Formula	Space group	Theory	ΔEf [eV atom⁻¹]
W7MoSi16O48	C2	r²SCAN+U	-2.66
V4GaC2	P63/mmc	DFT (r2SCAN)	-0.58